Simulation summary

1. BN [#216], B vacancy defect adjacent to Mg replacing B, charge state -1, total spin 1/2, approximate point group C1: PBEsol on HSE06 geometries (remark: the ground state is unsure) net spin on all the B atoms 0.02 electrons, net spin on all the Mg atoms 0.00 electrons, net spin on all the N atoms 0.98 electrons